DFT results

Task: estimate the optPBE-vdW result for triclinic Hf2CoNiSi2Ge2 in P1 (P1 order with 50% unlike pairs) (remark: doubtful: it includes the strain energy of another functional's geometry).
Answer: heat of formation -0.40 eV/atom

Q: What does r2SCAN meta-GGA give for orthorhombic Mg2Hg3Se4Te in Imm2?
A: The heat of formation is -0.67 eV/atom.

Task: estimate the optB88-vdW result for monoclinic ZrNi3Ge2Si2 in Pm (remark: doubtful: it includes the strain energy of another functional's geometry).
Answer: heat of formation -0.29 eV/atom

Q: What does DFT (PBEsol) give for monoclinic Pd3AuZn in C2/c?
A: The heat of formation is -0.28 eV/atom.

Task: estimate the PET-OMat-S (machine-learned potential) result for Ga5AgSeS7 in R3m.
Answer: heat of formation -0.49 eV/atom

Q: What does r2SCAN meta-GGA give for monoclinic ordered PbS0.625Se0.375 in C2/m (C2/m order with 46% unlike pairs)?
A: The heat of formation is -0.67 eV/atom.

Q: What does SOGGA give for a free-standing 2D crystal of NpSO5?
A: The heat of formation is -2.02 eV/atom.

Q: What does HSE06 hybrid DFT give for CrIn in P4/nmm (remark: not the ground state; doubtful)?
A: The heat of formation is 0.87 eV/atom.